Simulation summary

crystal & space group & method & result \\
\hline
Ta3B2 & P4/mbm & r2SCAN & shear elastic modulus 200 GPa; Young's modulus 482 GPa \\
Zr2Be2Hg & P4/mbm & Ziman's formula (on r²SCAN's electron-phonon coupling, with PBEsol's spin-orbit correction) & phonon-limited TCR at room temperature (r2SCAN, including any SOC correction) 0.404 % per K \\